Computed values

CsGaTe₂ [Ama2], +1.5% [100]/[001] shear strain; HSE06; effective mass of electrons: 0.74 m0